Relaxed structures from a DFT study of S at the coincidence interface of Ru(0001) with two sheets of graphene

They can include metastable forms and reference structures, such as a clean host or a free molecule. Learned potentials proposed many of the starting structures, and made any amorphous part.

A periodic cell (C64Ru90S), relaxed in r2SCAN+rVV10 with the first 45 atoms held:
155
Lattice="9.4387 2.3355 0 -6.7419 7.0064 0 -5.3935 1.557 21.6788" pbc="T T T"
C 0.652 2.34 15.32
C -6.762 7.011 15.32
C -4.403 7.597 15.32
C -5.752 7.985 15.275
C -1.706 1.754 15.358
C -3.054 2.145 15.386
C -0.696 2.728 15.373
C 3.01 2.925 15.358
C 1.661 3.314 15.373
C -3.391 3.509 15.397
C 5.372 3.507 15.397
C -4.739 3.899 15.386
C 4.023 3.898 15.386
C -5.076 5.262 15.358
C 3.686 5.261 15.397
C -6.424 5.65 15.373
C -4.065 6.236 15.373
C -8.11 7.398 15.373
C -3.393 8.57 15.373
C -1.033 4.089 15.487
C -2.381 4.481 15.474
C 1.326 4.673 15.488
C 2.339 5.649 15.474
C -2.72 5.847 15.488
C 2.005 7.013 15.487
C -2.046 8.182 15.487
C 0.319 8.764 15.488
C -1.033 9.153 15.474
C -0.021 5.062 15.56
C -0.358 6.428 15.624
C -1.71 6.819 15.56
C 0.657 7.403 15.56
Ru -3.054 1.765 18.671
Ru -7.096 4.091 18.667
Ru -4.411 4.089 18.671
Ru -1.71 4.089 18.667
Ru 1.001 4.087 18.668
Ru 3.694 4.088 18.671
Ru -8.449 6.44 18.668
Ru -5.756 6.429 18.675
Ru -3.065 6.421 18.668
Ru -0.358 6.428 18.653
Ru -7.097 8.766 18.675
Ru -4.402 8.759 18.675
Ru -1.707 8.768 18.667
Ru -0.355 0.196 1.162
Ru -1.702 2.532 1.175
Ru 0.994 2.531 1.163
Ru 3.694 2.533 1.161
Ru 6.389 2.534 1.161
Ru -3.049 4.866 1.159
Ru -0.355 4.866 1.161
Ru 2.346 4.867 1.161
Ru 5.042 4.866 1.157
Ru -4.397 7.203 1.168
Ru -1.702 7.202 1.165
Ru 0.995 7.202 1.165
Ru 3.692 7.202 1.16
Ru 0.994 0.97 3.298
Ru -3.046 3.306 3.293
Ru -0.35 3.305 3.295
Ru 2.35 3.305 3.292
Ru 5.045 3.305 3.303
Ru 7.739 3.307 3.295
Ru -4.394 5.643 3.292
Ru -1.7 5.642 3.3
Ru 0.999 5.643 3.289
Ru 3.694 5.64 3.29
Ru -3.046 7.979 3.3
Ru -0.354 7.979 3.292
Ru 2.348 7.978 3.295
Ru -1.697 2.521 5.439
Ru 1.013 2.514 5.414
Ru 3.705 2.529 5.433
Ru 6.391 2.528 5.43
Ru -3.041 4.863 5.417
Ru -0.349 4.873 5.41
Ru 2.35 4.858 5.418
Ru 5.04 4.852 5.42
Ru -7.087 7.2 5.423
Ru -4.402 7.197 5.43
Ru -1.696 7.193 5.429
Ru 1 7.197 5.42
Ru 3.701 7.192 5.418
Ru -0.315 3.308 7.535
Ru 2.343 3.302 7.549
Ru -4.383 5.642 7.539
Ru 1.006 5.632 7.546
Ru 3.7 5.634 7.546
Ru -3.05 7.963 7.545
Ru 2.347 7.967 7.531
Ru -1.702 0.963 7.564
Ru -3.057 3.303 7.551
Ru 5.065 3.303 7.573
Ru -1.697 5.64 7.565
Ru -5.749 7.968 7.566
Ru -0.337 7.968 7.556
S -1.638 2.78 9.412
Ru 1.048 2.496 9.639
Ru 3.678 2.513 9.568
Ru 2.389 4.838 9.601
Ru 4.986 4.845 9.642
Ru -5.729 4.887 9.558
Ru -3.056 4.894 9.611
Ru -0.323 4.876 9.588
Ru -7.106 7.144 9.619
Ru -4.377 7.168 9.641
Ru -1.655 7.212 9.61
Ru 1.002 7.151 9.609
Ru -0.366 9.502 9.656
C -5.741 5.053 11.786
C -6.093 6.436 11.823
C 2.662 6.423 11.837
C -5.077 7.411 11.85
C -2.715 7.974 11.82
C -3.064 9.356 11.791
C 4.706 3.323 11.884
C 4.377 4.682 11.913
C 2.992 5.06 11.888
C -7.435 6.846 11.89
C 1.298 6.809 11.901
C -3.731 6.993 11.863
C -1.374 7.566 11.892
C 0.988 8.183 11.859
C -0.36 8.577 11.867
C 2.316 2.742 11.982
C -4.386 4.66 12.036
C -5.436 8.788 12.003
C -0.677 9.945 11.969
C -4.048 3.304 12.149
C 1.978 4.102 12.09
C -3.379 5.623 12.083
C 0.298 5.842 12.232
C -7.774 8.191 12.221
C -2.371 1.565 12.269
C -0.03 2.154 12.285
C 0.641 4.487 12.331
C -1.042 6.223 12.251
C -2.715 2.915 12.391
C -2.046 5.253 12.37
C -0.362 3.509 12.457
C -1.712 3.893 12.501
Ru -4.4 2.533 20.716
Ru -1.705 2.535 20.712
Ru -5.753 4.864 20.711
Ru -3.053 4.868 20.712
Ru -0.355 4.87 20.706
Ru 2.342 4.871 20.708
Ru -9.795 7.207 20.711
Ru -7.1 7.205 20.711
Ru -4.399 7.202 20.711
Ru -1.703 7.203 20.706
Ru 0.993 7.201 20.703
Ru -5.748 9.541 20.71
Ru -3.05 9.538 20.713

A periodic cell (C64Ru91S), relaxed in r2SCAN+rVV10 with the first 45 atoms held:
156
Lattice="9.4387 2.3355 0 -6.7419 7.0064 0 -5.3935 1.557 21.6788" pbc="T T T"
C 0.652 2.34 15.32
C -6.762 7.011 15.32
C -4.403 7.597 15.32
C -5.752 7.985 15.275
C -1.706 1.754 15.358
C -3.054 2.145 15.386
C -0.696 2.728 15.373
C 3.01 2.925 15.358
C 1.661 3.314 15.373
C -3.391 3.509 15.397
C 5.372 3.507 15.397
C -4.739 3.899 15.386
C 4.023 3.898 15.386
C -5.076 5.262 15.358
C 3.686 5.261 15.397
C -6.424 5.65 15.373
C -4.065 6.236 15.373
C -8.11 7.398 15.373
C -3.393 8.57 15.373
C -1.033 4.089 15.487
C -2.381 4.481 15.474
C 1.326 4.673 15.488
C 2.339 5.649 15.474
C -2.72 5.847 15.488
C 2.005 7.013 15.487
C -2.046 8.182 15.487
C 0.319 8.764 15.488
C -1.033 9.153 15.474
C -0.021 5.062 15.56
C -0.358 6.428 15.624
C -1.71 6.819 15.56
C 0.657 7.403 15.56
Ru -3.054 1.765 18.671
Ru -7.096 4.091 18.667
Ru -4.411 4.089 18.671
Ru -1.71 4.089 18.667
Ru 1.001 4.087 18.668
Ru 3.694 4.088 18.671
Ru -8.449 6.44 18.668
Ru -5.756 6.429 18.675
Ru -3.065 6.421 18.668
Ru -0.358 6.428 18.653
Ru -7.097 8.766 18.675
Ru -4.402 8.759 18.675
Ru -1.707 8.768 18.667
Ru 5.03 4.874 1.147
Ru -0.365 0.203 1.153
Ru -1.713 2.539 1.155
Ru 0.985 2.54 1.153
Ru 3.683 2.542 1.154
Ru 6.377 2.539 1.152
Ru -3.06 4.872 1.153
Ru -0.365 4.874 1.161
Ru 2.332 4.875 1.154
Ru -4.408 7.211 1.151
Ru -1.711 7.211 1.151
Ru 0.984 7.207 1.157
Ru 3.683 7.208 1.15
Ru 0.984 0.981 3.279
Ru -3.066 3.315 3.279
Ru -0.366 3.318 3.286
Ru 2.333 3.324 3.283
Ru 5.027 3.319 3.283
Ru 7.721 3.313 3.277
Ru -4.413 5.657 3.273
Ru -1.714 5.655 3.287
Ru 0.981 5.652 3.281
Ru 3.68 5.651 3.28
Ru -3.066 7.994 3.279
Ru -0.364 7.987 3.286
Ru 2.33 7.989 3.28
Ru -1.733 2.528 5.397
Ru 1.001 2.536 5.385
Ru 3.673 2.546 5.42
Ru 6.373 2.537 5.416
Ru -3.087 4.862 5.393
Ru -0.371 4.875 5.41
Ru 2.334 4.868 5.412
Ru 5.031 4.873 5.412
Ru -7.11 7.22 5.404
Ru -4.418 7.211 5.405
Ru -1.723 7.231 5.384
Ru 0.974 7.22 5.409
Ru 3.673 7.21 5.388
Ru -1.719 0.958 7.54
Ru -0.362 3.25 7.493
Ru -3.079 3.299 7.524
Ru -4.44 5.664 7.526
Ru -1.782 5.699 7.486
Ru 0.993 5.661 7.511
Ru 3.681 5.66 7.536
Ru -5.759 8.02 7.532
Ru -3.061 7.993 7.539
Ru -0.384 7.98 7.547
Ru 2.34 7.998 7.519
Ru 2.323 3.323 7.558
Ru 5.018 3.308 7.555
S -0.936 4.559 9.188
Ru 1.001 7.288 9.543
Ru 3.707 2.528 9.649
Ru -5.769 4.864 9.595
Ru -3.176 4.872 9.622
Ru 2.388 4.877 9.562
Ru 5.005 4.871 9.58
Ru -7.103 7.183 9.605
Ru -1.712 7.226 9.635
Ru -4.411 7.251 9.577
Ru -0.343 9.526 9.61
Ru -1.764 2.469 9.658
Ru 0.978 2.572 9.692
Ru 0.228 5.296 10.801
C -4.383 2.448 11.848
C -5.391 6.519 11.828
C -4.348 7.486 11.803
C -1.672 1.668 11.878
C -3.345 3.425 11.895
C 5.411 3.401 11.89
C -3.671 4.789 11.924
C -5.067 5.15 11.9
C -6.759 6.902 11.912
C -9.427 7.658 11.928
C -7.064 8.28 11.871
C -4.701 8.875 11.878
C 0.696 2.272 11.954
C 3.055 2.844 12.004
C -1.989 3.037 11.995
C -2.343 9.428 11.969
C -3.004 7.1 12.139
C 3.722 5.172 12.201
C -1.994 8.066 12.216
C -6.056 4.201 12.257
C 2.732 4.202 12.287
C -2.679 5.75 12.263
C -7.742 5.951 12.337
C 0.353 8.669 12.342
C 0.362 3.604 12.37
C -0.994 3.997 12.375
C 1.389 4.583 12.545
C -1.35 5.359 12.548
C 2.062 6.945 12.538
C -0.663 7.717 12.522
C 1.059 5.965 12.739
C -0.322 6.354 12.697
Ru -4.407 2.536 20.71
Ru -1.711 2.54 20.707
Ru -5.756 4.871 20.707
Ru -3.058 4.87 20.705
Ru -0.36 4.873 20.7
Ru 2.337 4.872 20.705
Ru -9.799 7.208 20.706
Ru -7.104 7.207 20.706
Ru -4.407 7.204 20.702
Ru -1.708 7.206 20.703
Ru 0.986 7.207 20.698
Ru -5.753 9.544 20.706
Ru -3.055 9.542 20.71

A slab (C64Ru91S), relaxed in r2SCAN+rVV10 with the first 45 atoms held:
156
Lattice="9.4387 2.3355 0 -6.7419 7.0064 0 0 0 32.23" pbc="T T F"
C 0.99 0.979 9.718
C 2.339 0.591 9.763
C 3.349 1.564 9.815
C 0.652 2.34 9.763
C 9.419 2.34 9.763
C -0.696 2.728 9.815
C 8.071 2.727 9.815
C 3.01 2.925 9.8
C 1.661 3.314 9.815
C 5.372 3.507 9.839
C 4.023 3.898 9.829
C 7.733 4.089 9.8
C 6.385 4.48 9.829
C 3.686 5.261 9.839
C 6.048 5.844 9.839
C -4.065 6.236 9.815
C 4.7 6.234 9.829
C 4.363 7.597 9.8
C 3.015 7.985 9.815
C 4.696 1.176 9.93
C 7.061 1.758 9.931
C 5.709 2.147 9.916
C -1.033 4.089 9.93
C -2.381 4.481 9.916
C 1.326 4.673 9.931
C 2.339 5.649 9.916
C -2.72 5.847 9.931
C 2.005 7.013 9.93
C -0.021 5.062 10.002
C -1.71 6.819 10.002
C 0.657 7.403 10.002
C -0.358 6.428 10.066
Ru -0.355 1.76 13.117
Ru 2.34 1.753 13.117
Ru 5.035 1.762 13.11
Ru -1.71 4.089 13.11
Ru 1.001 4.087 13.111
Ru 3.694 4.088 13.114
Ru 6.385 4.1 13.114
Ru -5.756 6.429 13.117
Ru -3.065 6.421 13.111
Ru -0.358 6.428 13.096
Ru 2.343 6.426 13.11
Ru 5.028 6.424 13.114
Ru 0.99 8.775 13.111
C -0.409 1.297 6.479
C 1.95 1.881 6.478
C 0.602 2.27 6.479
C 4.31 2.465 6.499
C 2.962 2.854 6.49
C -2.095 3.049 6.497
C 6.67 3.049 6.5
C 5.321 3.438 6.5
C 0.265 3.632 6.499
C -1.083 4.021 6.508
C 7.681 4.022 6.49
C 2.625 4.216 6.499
C 1.276 4.605 6.509
C -3.78 4.8 6.497
C 4.984 4.8 6.497
C 3.636 5.189 6.5
C -1.421 5.384 6.521
C -2.769 5.773 6.508
C 5.996 5.773 6.498
C 0.939 5.968 6.523
C -0.409 6.357 6.529
C -5.466 6.552 6.479
C 3.299 6.552 6.5
C 1.951 6.941 6.511
C -3.106 7.136 6.499
C -4.454 7.525 6.479
C 4.31 7.525 6.49
C -0.746 7.719 6.524
C -2.095 8.109 6.51
C 1.613 8.303 6.503
C 0.265 8.693 6.512
C 2.625 9.276 6.481
Ru 6.384 2.536 15.148
Ru -1.707 2.537 15.159
Ru 0.994 2.537 15.157
Ru 3.69 2.533 15.159
Ru 9.079 2.535 15.156
Ru -3.055 4.869 15.156
Ru -0.357 4.87 15.152
Ru 2.34 4.871 15.158
Ru 5.037 4.87 15.163
Ru -4.402 7.204 15.156
Ru -1.704 7.205 15.152
Ru 0.99 7.206 15.152
Ru 3.686 7.203 15.158
Ru -0.358 1.757 17.284
Ru 2.339 1.754 17.29
Ru 5.037 1.755 17.292
Ru -1.708 4.093 17.289
Ru 0.989 4.092 17.287
Ru 3.686 4.091 17.285
Ru 6.384 4.09 17.294
Ru -5.753 6.426 17.289
Ru -3.054 6.427 17.287
Ru -0.359 6.426 17.279
Ru 2.337 6.429 17.289
Ru 5.036 6.428 17.291
Ru 0.988 8.762 17.291
Ru -1.707 2.534 19.425
Ru 0.99 2.533 19.419
Ru 3.687 2.533 19.425
Ru 6.384 2.533 19.415
Ru 9.08 2.534 19.425
Ru -3.057 4.87 19.422
Ru -0.36 4.87 19.419
Ru 2.339 4.87 19.419
Ru 5.034 4.869 19.426
Ru -4.403 7.203 19.421
Ru -1.706 7.203 19.425
Ru 0.989 7.204 19.425
Ru 3.687 7.205 19.422
Ru -0.357 1.756 21.545
Ru 3.686 4.093 21.545
Ru -0.359 6.426 21.545
Ru 2.341 1.757 21.561
Ru 5.037 1.756 21.561
Ru -1.707 4.088 21.562
Ru 0.99 4.091 21.55
Ru 6.383 4.09 21.561
Ru -5.754 6.429 21.565
Ru -3.053 6.427 21.565
Ru 2.335 6.429 21.562
Ru 5.034 6.424 21.566
Ru 0.989 8.764 21.561
Ru -1.709 2.535 23.692
Ru 0.995 2.539 23.685
Ru 3.688 2.532 23.692
Ru 6.385 2.534 23.668
Ru 9.076 2.536 23.696
Ru -3.056 4.87 23.685
Ru -0.356 4.864 23.685
Ru 2.333 4.872 23.685
Ru 5.037 4.866 23.697
Ru -4.402 7.204 23.685
Ru -1.703 7.209 23.696
Ru 0.992 7.208 23.692
Ru 3.688 7.207 23.685
Ru 2.349 1.742 25.733
Ru -0.323 1.786 25.725
Ru -1.724 4.091 25.733
Ru 0.989 4.093 25.73
Ru 3.644 4.109 25.725
Ru -5.767 6.431 25.733
Ru -3.044 6.44 25.733
Ru -0.352 6.383 25.725
Ru 2.347 6.445 25.733
Ru 5.04 6.413 25.733
Ru 4.956 1.71 25.795
Ru 6.383 4.184 25.796
Ru 1.07 8.72 25.796
S 6.383 2.536 27.4

A slab (C64Ru91S), relaxed in r2SCAN+rVV10 with the first 45 atoms held:
156
Lattice="9.4387 2.3355 0 -6.7419 7.0064 0 0 0 32.23" pbc="T T F"
C 0.99 0.979 9.718
C 2.339 0.591 9.763
C 3.349 1.564 9.815
C 0.652 2.34 9.763
C 9.419 2.34 9.763
C -0.696 2.728 9.815
C 8.071 2.727 9.815
C 3.01 2.925 9.8
C 1.661 3.314 9.815
C 5.372 3.507 9.839
C 4.023 3.898 9.829
C 7.733 4.089 9.8
C 6.385 4.48 9.829
C 3.686 5.261 9.839
C 6.048 5.844 9.839
C -4.065 6.236 9.815
C 4.7 6.234 9.829
C 4.363 7.597 9.8
C 3.015 7.985 9.815
C 4.696 1.176 9.93
C 7.061 1.758 9.931
C 5.709 2.147 9.916
C -1.033 4.089 9.93
C -2.381 4.481 9.916
C 1.326 4.673 9.931
C 2.339 5.649 9.916
C -2.72 5.847 9.931
C 2.005 7.013 9.93
C -0.021 5.062 10.002
C -1.71 6.819 10.002
C 0.657 7.403 10.002
C -0.358 6.428 10.066
Ru -0.355 1.76 13.117
Ru 2.34 1.753 13.117
Ru 5.035 1.762 13.11
Ru -1.71 4.089 13.11
Ru 1.001 4.087 13.111
Ru 3.694 4.088 13.114
Ru 6.385 4.1 13.114
Ru -5.756 6.429 13.117
Ru -3.065 6.421 13.111
Ru -0.358 6.428 13.096
Ru 2.343 6.426 13.11
Ru 5.028 6.424 13.114
Ru 0.99 8.775 13.111
C 0.039 0.043 6.469
C 2.399 0.627 6.472
C 4.759 1.211 6.5
C -0.298 1.406 6.469
C -1.646 1.795 6.48
C 7.118 1.795 6.498
C 2.062 1.99 6.47
C 0.714 2.379 6.471
C 4.422 2.574 6.489
C 3.073 2.963 6.481
C -1.983 3.157 6.49
C 6.781 3.157 6.488
C -3.331 3.546 6.491
C 5.433 3.546 6.49
C 0.377 3.741 6.492
C -0.972 4.13 6.501
C 2.736 4.325 6.489
C 1.388 4.714 6.5
C -3.669 4.909 6.491
C 5.096 4.909 6.488
C -5.017 5.298 6.48
C 3.748 5.298 6.49
C -1.309 5.493 6.514
C -2.657 5.882 6.502
C 1.051 6.077 6.511
C -0.298 6.466 6.519
C -5.354 6.661 6.469
C 3.41 6.661 6.488
C 2.062 7.05 6.498
C -2.995 7.244 6.492
C -0.635 7.828 6.511
C 1.725 8.412 6.488
Ru -1.704 7.204 15.149
Ru -1.707 2.538 15.156
Ru 0.993 2.536 15.157
Ru 3.691 2.534 15.158
Ru 6.384 2.536 15.157
Ru 9.079 2.536 15.156
Ru -3.055 4.869 15.158
Ru -0.357 4.872 15.152
Ru 2.341 4.87 15.155
Ru 5.036 4.87 15.163
Ru -4.402 7.204 15.156
Ru 0.989 7.205 15.152
Ru 3.686 7.204 15.158
Ru -0.359 1.756 17.288
Ru 2.338 1.755 17.287
Ru 5.036 1.755 17.289
Ru -1.706 4.092 17.286
Ru 0.99 4.093 17.286
Ru 3.687 4.091 17.291
Ru 6.383 4.09 17.292
Ru -5.752 6.427 17.29
Ru -3.054 6.428 17.287
Ru -0.359 6.428 17.283
Ru 2.337 6.426 17.287
Ru 5.035 6.429 17.289
Ru 0.991 8.761 17.285
Ru -1.709 2.533 19.421
Ru 0.991 2.534 19.42
Ru 3.69 2.535 19.424
Ru 6.381 2.535 19.424
Ru 9.08 2.533 19.422
Ru -3.055 4.868 19.421
Ru -0.359 4.87 19.419
Ru 2.34 4.868 19.421
Ru 5.035 4.866 19.424
Ru -4.404 7.204 19.422
Ru -1.707 7.207 19.421
Ru 0.989 7.205 19.421
Ru 3.686 7.204 19.423
Ru -0.357 1.756 21.554
Ru 2.339 1.758 21.556
Ru 5.035 1.754 21.574
Ru -1.71 4.094 21.553
Ru 0.99 4.088 21.553
Ru 3.685 4.092 21.574
Ru 6.385 4.092 21.573
Ru -5.752 6.427 21.559
Ru -3.056 6.426 21.555
Ru -0.355 6.429 21.553
Ru 2.338 6.428 21.555
Ru 5.035 6.425 21.557
Ru 0.988 8.763 21.556
Ru -1.692 2.543 23.667
Ru 0.994 2.535 23.694
Ru 3.682 2.53 23.694
Ru 6.391 2.532 23.694
Ru 9.077 2.538 23.688
Ru -3.055 4.868 23.694
Ru -0.357 4.87 23.693
Ru 2.325 4.877 23.666
Ru 5.035 4.877 23.693
Ru -4.398 7.208 23.689
Ru -1.705 7.19 23.667
Ru 0.989 7.208 23.694
Ru 3.687 7.201 23.688
Ru 2.295 1.733 25.737
Ru -0.353 1.758 25.727
Ru -1.699 4.095 25.727
Ru 0.984 4.098 25.728
Ru -5.751 6.428 25.732
Ru -3.056 6.423 25.727
Ru -0.36 6.42 25.728
Ru 2.334 6.433 25.727
Ru 5.036 6.477 25.736
Ru 1.032 8.738 25.737
Ru 5.043 1.778 25.775
Ru 3.701 4.075 25.776
Ru 6.363 4.09 25.776
S 5.035 3.314 27.521

A slab (C64Ru91S), relaxed in r2SCAN+rVV10 with the first 45 atoms held:
156
Lattice="9.4387 2.3355 0 -6.7419 7.0064 0 0 0 32.23" pbc="T T F"
C 0.99 0.979 9.718
C 2.339 0.591 9.763
C 3.349 1.564 9.815
C 0.652 2.34 9.763
C 9.419 2.34 9.763
C -0.696 2.728 9.815
C 8.071 2.727 9.815
C 3.01 2.925 9.8
C 1.661 3.314 9.815
C 5.372 3.507 9.839
C 4.023 3.898 9.829
C 7.733 4.089 9.8
C 6.385 4.48 9.829
C 3.686 5.261 9.839
C 6.048 5.844 9.839
C -4.065 6.236 9.815
C 4.7 6.234 9.829
C 4.363 7.597 9.8
C 3.015 7.985 9.815
C 4.696 1.176 9.93
C 7.061 1.758 9.931
C 5.709 2.147 9.916
C -1.033 4.089 9.93
C -2.381 4.481 9.916
C 1.326 4.673 9.931
C 2.339 5.649 9.916
C -2.72 5.847 9.931
C 2.005 7.013 9.93
C -0.021 5.062 10.002
C -1.71 6.819 10.002
C 0.657 7.403 10.002
C -0.358 6.428 10.066
Ru -0.355 1.76 13.117
Ru 2.34 1.753 13.117
Ru 5.035 1.762 13.11
Ru -1.71 4.089 13.11
Ru 1.001 4.087 13.111
Ru 3.694 4.088 13.114
Ru 6.385 4.1 13.114
Ru -5.756 6.429 13.117
Ru -3.065 6.421 13.111
Ru -0.358 6.428 13.096
Ru 2.343 6.426 13.11
Ru 5.028 6.424 13.114
Ru 0.99 8.775 13.111
S -1.046 1.568 4.305
C -0.333 1.363 6.068
C 7.694 4.106 6.08
C 0.669 2.362 6.369
C -2.056 3.148 6.388
C 6.696 3.106 6.389
C 2.679 9.325 6.37
C 2.336 0.592 6.473
C 7.046 1.766 6.485
C 1.997 1.961 6.471
C 3.009 2.931 6.545
C 5.368 3.507 6.492
C 0.318 3.702 6.475
C -1.046 4.096 6.484
C 5.028 4.875 6.49
C 3.69 5.262 6.547
C 6.045 5.852 6.492
C -5.422 6.622 6.472
C -3.068 7.213 6.547
C 4.356 7.597 6.546
C 1.668 8.378 6.476
C 4.692 1.178 6.567
C 4.356 2.537 6.554
C 2.672 4.29 6.556
C 1.325 4.678 6.567
C -3.733 4.877 6.554
C -1.377 5.458 6.58
C -2.725 5.847 6.567
C 0.984 6.043 6.598
C -0.362 6.431 6.604
C 3.347 6.627 6.557
C 2 7.016 6.568
C -0.702 7.796 6.58
Ru -1.706 2.537 15.158
Ru 0.993 2.536 15.156
Ru 3.69 2.534 15.158
Ru 6.384 2.536 15.156
Ru 9.079 2.535 15.156
Ru -3.055 4.869 15.156
Ru -0.357 4.872 15.15
Ru 2.341 4.87 15.156
Ru 5.036 4.87 15.162
Ru -4.402 7.204 15.155
Ru -1.704 7.204 15.15
Ru 0.989 7.205 15.151
Ru 3.686 7.204 15.158
Ru -0.358 1.757 17.288
Ru 2.339 1.756 17.288
Ru 5.036 1.754 17.287
Ru -1.706 4.093 17.287
Ru 0.989 4.093 17.287
Ru 3.686 4.091 17.29
Ru 6.384 4.091 17.29
Ru -5.752 6.427 17.288
Ru -3.054 6.427 17.287
Ru -0.358 6.427 17.284
Ru 2.337 6.427 17.287
Ru 5.035 6.428 17.29
Ru 0.989 8.761 17.287
Ru -1.707 2.534 19.422
Ru 0.99 2.534 19.421
Ru 3.687 2.533 19.422
Ru 6.384 2.533 19.422
Ru 9.08 2.533 19.421
Ru -3.055 4.869 19.422
Ru -0.358 4.869 19.422
Ru 2.338 4.869 19.422
Ru 5.035 4.869 19.423
Ru -4.403 7.204 19.421
Ru -1.706 7.204 19.422
Ru 0.99 7.204 19.422
Ru 3.686 7.204 19.422
Ru -0.358 1.756 21.558
Ru 2.338 1.756 21.558
Ru 5.035 1.756 21.559
Ru -1.706 4.092 21.559
Ru 0.99 4.091 21.559
Ru 3.687 4.091 21.559
Ru 6.384 4.092 21.559
Ru -5.752 6.427 21.558
Ru -3.055 6.427 21.559
Ru -0.358 6.427 21.558
Ru 2.338 6.427 21.559
Ru 5.035 6.427 21.559
Ru 0.99 8.763 21.559
Ru -1.705 2.535 23.689
Ru 0.991 2.535 23.689
Ru 3.688 2.535 23.689
Ru 6.385 2.534 23.689
Ru 9.082 2.535 23.689
Ru -3.054 4.87 23.689
Ru -0.357 4.87 23.689
Ru 2.34 4.87 23.689
Ru 5.036 4.87 23.689
Ru -4.402 7.205 23.689
Ru -1.705 7.205 23.689
Ru 0.991 7.206 23.689
Ru 3.688 7.206 23.689
Ru -0.358 1.757 25.733
Ru 2.339 1.757 25.733
Ru 5.036 1.757 25.733
Ru -1.706 4.093 25.733
Ru 0.991 4.093 25.733
Ru 3.688 4.093 25.733
Ru 6.384 4.093 25.733
Ru -5.751 6.428 25.733
Ru -3.054 6.428 25.733
Ru -0.358 6.428 25.733
Ru 2.339 6.428 25.733
Ru 5.036 6.428 25.733
Ru 0.991 8.764 25.733

A slab (C64Ru90S), relaxed in r2SCAN+rVV10 with the first 45 atoms held:
155
Lattice="9.4387 2.3355 0 -6.7419 7.0064 0 0 0 32.23" pbc="T T F"
C 0.99 0.979 9.718
C 2.339 0.591 9.763
C 3.349 1.564 9.815
C 0.652 2.34 9.763
C 9.419 2.34 9.763
C -0.696 2.728 9.815
C 8.071 2.727 9.815
C 3.01 2.925 9.8
C 1.661 3.314 9.815
C 5.372 3.507 9.839
C 4.023 3.898 9.829
C 7.733 4.089 9.8
C 6.385 4.48 9.829
C 3.686 5.261 9.839
C 6.048 5.844 9.839
C -4.065 6.236 9.815
C 4.7 6.234 9.829
C 4.363 7.597 9.8
C 3.015 7.985 9.815
C 4.696 1.176 9.93
C 7.061 1.758 9.931
C 5.709 2.147 9.916
C -1.033 4.089 9.93
C -2.381 4.481 9.916
C 1.326 4.673 9.931
C 2.339 5.649 9.916
C -2.72 5.847 9.931
C 2.005 7.013 9.93
C -0.021 5.062 10.002
C -1.71 6.819 10.002
C 0.657 7.403 10.002
C -0.358 6.428 10.066
Ru -0.355 1.76 13.117
Ru 2.34 1.753 13.117
Ru 5.035 1.762 13.11
Ru -1.71 4.089 13.11
Ru 1.001 4.087 13.111
Ru 3.694 4.088 13.114
Ru 6.385 4.1 13.114
Ru -5.756 6.429 13.117
Ru -3.065 6.421 13.111
Ru -0.358 6.428 13.096
Ru 2.343 6.426 13.11
Ru 5.028 6.424 13.114
Ru 0.99 8.775 13.111
C -0.339 1.335 6.479
C 2.021 1.919 6.479
C 0.673 2.308 6.48
C 4.381 2.503 6.5
C 3.032 2.892 6.49
C -2.024 3.086 6.499
C 6.74 3.086 6.5
C 5.392 3.475 6.501
C 0.336 3.67 6.5
C -1.013 4.059 6.509
C 7.752 4.059 6.49
C 2.695 4.254 6.499
C 1.347 4.643 6.509
C -3.71 4.838 6.499
C 5.055 4.838 6.497
C 3.707 5.227 6.5
C -1.35 5.422 6.523
C -2.698 5.811 6.51
C 6.066 5.811 6.5
C 1.01 6.006 6.522
C -0.339 6.395 6.53
C -5.395 6.59 6.479
C 3.369 6.59 6.499
C 2.021 6.979 6.51
C -3.035 7.173 6.502
C -4.384 7.563 6.481
C 4.381 7.563 6.49
C -0.676 7.757 6.523
C -2.024 8.146 6.511
C 1.684 8.341 6.501
C 0.336 8.73 6.511
C 2.695 9.314 6.48
Ru -1.707 2.538 15.159
Ru 0.992 2.536 15.156
Ru 3.691 2.534 15.159
Ru 6.383 2.537 15.158
Ru 9.082 2.534 15.152
Ru -3.056 4.87 15.157
Ru -0.358 4.872 15.151
Ru 2.34 4.87 15.158
Ru 5.036 4.871 15.165
Ru -4.404 7.203 15.153
Ru -1.704 7.206 15.151
Ru 0.989 7.206 15.152
Ru 3.685 7.207 15.154
Ru -0.357 1.756 17.287
Ru 2.337 1.756 17.286
Ru 5.037 1.753 17.285
Ru -1.707 4.094 17.287
Ru 0.989 4.092 17.287
Ru 3.685 4.09 17.288
Ru 6.384 4.092 17.289
Ru -5.752 6.428 17.304
Ru -3.054 6.426 17.285
Ru -0.359 6.428 17.285
Ru 2.337 6.428 17.283
Ru 5.035 6.43 17.289
Ru 0.99 8.761 17.283
Ru -1.707 2.536 19.418
Ru 0.99 2.535 19.431
Ru 3.687 2.533 19.422
Ru 6.379 2.534 19.419
Ru 9.082 2.532 19.417
Ru -3.055 4.871 19.431
Ru -0.359 4.87 19.421
Ru 2.336 4.867 19.418
Ru 5.033 4.868 19.42
Ru -4.404 7.205 19.424
Ru -1.707 7.204 19.421
Ru 0.988 7.205 19.431
Ru 3.684 7.208 19.418
Ru 5.035 6.431 21.549
Ru 2.337 1.748 21.564
Ru -0.358 1.757 21.551
Ru 5.033 1.755 21.556
Ru -1.712 4.093 21.554
Ru 0.991 4.086 21.559
Ru 3.687 4.089 21.558
Ru 6.386 4.09 21.553
Ru -5.749 6.428 21.572
Ru -3.063 6.432 21.563
Ru -0.358 6.431 21.562
Ru 2.34 6.427 21.552
Ru 0.99 8.769 21.552
Ru -1.707 2.539 23.688
Ru 0.984 2.537 23.691
Ru 3.688 2.529 23.695
Ru 6.38 2.545 23.687
Ru 9.075 2.511 23.655
Ru -3.047 4.869 23.69
Ru -0.354 4.87 23.678
Ru 2.339 4.869 23.683
Ru 5.035 4.873 23.675
Ru -4.435 7.188 23.724
Ru -1.707 7.202 23.693
Ru 0.993 7.21 23.679
Ru 3.669 7.211 23.651
Ru -0.399 1.743 25.729
Ru 5.103 1.766 25.728
Ru -1.672 4.071 25.735
Ru 1.023 4.137 25.732
Ru 3.694 4.081 25.728
Ru 6.353 4.158 25.725
Ru -0.363 6.42 25.739
Ru 2.327 6.39 25.722
Ru 5.036 6.397 25.73
Ru 0.953 8.772 25.724
Ru 2.346 1.874 25.767
Ru -2.942 6.396 25.766
S -5.272 6.701 25.991
